{"compound": "Ge9 Si2 Sn1", "space_group": "Cm", "system": "Bi(Ge) (site 4 of 9), site fraction 1/27", "method": "DFT (PBEsol)", "substitution energy [eV]": 1.2}
{"compound": "Cd2 Hg1 Se3", "space_group": "Imm2", "system": "As(Hg), site fraction 1/5", "method": "DFT (r2SCAN)", "remark": "doubtful", "substitution energy [eV]": 2.0}
{"compound": "Al1 As4 In3", "space_group": "Pm", "system": "Zn(Al) (site 1 of 2), site fraction 1/4", "method": "r2SCAN+D3(BJ)-ATM", "remark": "doubtful", "substitution energy [eV]": 1.1}
{"compound": "L21 TiCu2Al", "system": "W(Cu), site fraction 1/16", "method": "AM05", "remark": "doubtful: it includes the strain energy of another functional's geometry", "substitution energy [eV]": 1.2}